Simulation summary

* orthorhombic SnLa₂S₅ (Pbam, No. 55): r²SCAN+rVV10 elongation ratio of the Wulff shape 1.11, flatness of the Wulff polyhedron 1.271, proportion of the equilibrium particle surface occupied by the dominant facet type 38 %, Wulff-averaged surface energy 0.77 J/m², formation energy ΔEf for a 5 nm crystallite -1.684 eV/atom, sphericity of the Wulff shape 0.92
* monoclinic BiRu₃₂Mg₃₁P₃₂ (Cm, No. 8): GGA-PBEsol ΔHf -0.64 eV/atom